{"compound": "cobalt monoaluminide", "system": "(001)-oriented film, about 12 Å thick (on the ordered crystal's own axes), with Ti for the outermost Al", "method": "DFT (PBEsol)", "density of states within about 0.2 eV of the Fermi energy [states/eV per atom]": 0.980}
{"compound": "(100) Ti₃CN₂ surface", "space_group": "C2/m, No. 12", "system": "4.5 Å film", "method": "DFT (PBEsol)", "density of states within about 0.2 eV of the Fermi energy [states/eV per atom]": 0.458}
{"compound": "(010) Pb₃GeSn₂ surface", "space_group": "Imm2, No. 44", "system": "20.9 Å film", "method": "PBEsol+D3(BJ)", "density of states within about 0.2 eV of the Fermi energy [states/eV per atom]": 0.263}
{"compound": "(100) tin antimonide surface", "space_group": "I4̄m2, No. 119", "system": "6.1 Å film", "method": "DFT (PBE)", "density of states within about 0.2 eV of the Fermi energy [states/eV per atom]": 0.508}
{"compound": "TaNb", "system": "(100)-oriented film, about 10 Å thick ({100} on the underlying cubic axes), with Ti for the outermost Nb", "method": "PBE+rVV10L", "density of states within about 0.2 eV of the Fermi energy [states/eV per atom]": 0.966}
{"compound": "TaNbN₂", "system": "(101̄0)-oriented film, about 10 Å thick, with P for the outermost N", "method": "PW91", "density of states within about 0.2 eV of the Fermi energy [states/eV per atom]": 0.467}
{"compound": "(110) alpha′-CoFe surface", "system": "8.0 Å film", "method": "DFT (PBEsol)", "density of states within about 0.2 eV of the Fermi energy [states/eV per atom]": 0.745, "spin polarization P close to the Fermi level [%]": -66.57, "maximum local spin moment [Bohr magnetons]": 2.805}
{"compound": "Pt2GeSi", "space_group": "Pmn21", "system": "(100) surface, 3.7 Å film", "method": "DFT (PBE)", "density of states within about 0.2 eV of the Fermi energy [states/eV per atom]": 0.498}
{"compound": "NiAl2", "space_group": "C2/m", "system": "(100) surface, 18.9 Å film", "method": "DFT-LDA", "density of states within about 0.2 eV of the Fermi energy [states/eV per atom]": 0.416}
{"compound": "PtPdSi₂", "space_group": "Pmc2₁, No. 26", "method": "rev-vdW-DF2", "density of states within about 0.2 eV of the Fermi energy [states/eV per atom]": 0.254}
{"compound": "(100) D022 vanadium trialuminide surface", "system": "9.4 Å film", "method": "PW91", "density of states within about 0.2 eV of the Fermi energy [states/eV per atom]": 0.637}
{"compound": "(001) zirconium disilicide surface", "space_group": "Fddd, No. 70", "system": "11.2 Å film", "method": "r2SCAN meta-GGA", "density of states within about 0.2 eV of the Fermi energy [states/eV per atom]": 0.432}